Simulation summary

the reaction CH3* → CH2* + H* on Hf/N-terminated HfN(100)
functional: RPBE//rev-vdW-DF2
remark: not checked against measurements; the program warned about an electronic state
reaction energy (each species adsorbed separately): 0.82 eV